Simulation summary

Q: What does HSE06 hybrid DFT give for scandium-site lithium in monoclinic ScAl7N8 [Cm] (ordered alloy, chemical potentials referenced to the elemental phases) (remark: a hybrid suits this metal reservoir poorly; not checked against measurements)?
A: The formation energy (EF = Eg/2) is 4.33 eV, the defect charge state q (EF at midgap) is -2 e, the formation energy at the VBM for charge state +3 is 4.81 eV, the formation energy at the VBM for charge state +1 is 5.63 eV, the formation energy at the VBM for charge state 0 is 6.38 eV and the formation energy at the VBM for charge state -1 is 7.69 eV.

Q: What does HSE06 hybrid DFT give for gallium-site cerium in zinc-blende GaP (chemical potentials referenced to the elemental phases) (remark: a hybrid suits this metal reservoir poorly; not checked against measurements)?
A: The formation energy (EF = Eg/2) is -0.12 eV, the defect charge state q (EF at midgap) is 0.00 e, the formation energy at the VBM for charge state +1 is -0.41 eV and the formation energy at the VBM for charge state 0 is -0.12 eV.